{"formula": "Hf3TaGa2", "sg": "Fmm2", "case": "(131) surface", "xc": "r²SCAN", "surface energy [J m⁻²]": 2.1}
{"formula": "Ti5Al2C3 MAX phase(10-11)", "xc": "r²SCAN", "surface energy [J m⁻²]": 2.3}